Calculated properties

In5Ga2P3As4 (R3m) by vdW-DF3-opt2 (remark: doubtful: it includes the strain energy of another functional's geometry) -> formation energy per atom -0.20 eV per atom
SrLuZn2Si2 (P-3m1) by HSE06 (remark: doubtful: it includes the strain energy of another functional's geometry) -> formation energy per atom -0.50 eV per atom
Mg2PtZn (P63/mmc) by r2SCAN-L -> formation energy per atom -0.55 eV per atom
In3Al2NSb4 (R3m) by PBEsol -> formation energy per atom 0.04 eV per atom
Li3AgSi2O6 (P21) by HSE06 -> formation energy per atom -2.27 eV per atom
CoSnSi (P21/m) by PBEsol -> formation energy per atom -0.28 eV per atom
ZrTiS4 (Imma) by WC -> formation energy per atom -1.57 eV per atom
ordered In0.5Ga0.5YN2 (R3m) by PET-MAD-S 1.6 (machine-learned potential) -> formation energy per atom -0.92 eV per atom